Calculated properties

formula, space group, case, method, remark, result
Ga2SiS, "I-42d, no. 122", native sulfur interstitial, r²SCAN with HSE06 band edges, further charges may be stable, transition level (0/-2) above E_v 1.82 eV; transition level (0/-2) below E_c 0.30 eV
CuCo(PO4)2, P21/m, "(001) surface, ending in O over P, from the bulk band edges", r2SCAN, "The electron affinity lies outside the usual range, so it may be wrong", E_vac − E_VBM 9.23 eV
alpha-AgSbS2, C2/c, "Ag vacancy, site 4e at 0 0.49 0.25", HSE06, -, transition level (+1/-1) above E_v 0.23 eV; transition level (+1/-1) below E_c 1.89 eV
(01-12) MgB9N surface, "R-3m, no. 166", "outermost layer 4 B, subsurface 2 B", r2SCAN, -, calculated electronic band gap of the surface 0.00 eV